[r2SCAN] MnAl2TiO6 (space group R3, #146), (0001) plane strained biaxially by +1% (remark: not the ground state): total magnetic moment per atom = 0.5 μB/atom